r2SCAN run on Rh2PdPt in P4mm finished: lightness (L*) = 91, a* = 0.00, CIELAB b* = 2, C* = 2
r2SCAN+rVV10 run on PtSbTe4 in P2/m finished: lightness (L*) = 84, a* = -2, CIELAB b* = 3, C* = 4
r2SCAN run on Sc₂ZrInN in P4/mmm, No. 123 finished: lightness (L*) = 78, a* = 0.00, CIELAB b* = -1, C* = 1
r2SCAN run on Sc₆RuBi₂ in P6̄2m, No. 189 finished: lightness (L*) = 69, a* = 1, CIELAB b* = -8, C* = 8